In the lab, Mn2N (phase not stated) shows a density of 6.572 g/cm³ (X-ray density). ζ-Mn$_{2}$N (Pbcn, no. 60) was studied in r²SCAN, where its modulus of rigidity equals 85.9 GPa, its Young's modulus (Y) equals 205 GPa, its ν equals 0.19, its theoretical density equals 6.18 g/cm³, its incompressibility K equals 111 GPa and its universal anisotropy equals 0.04.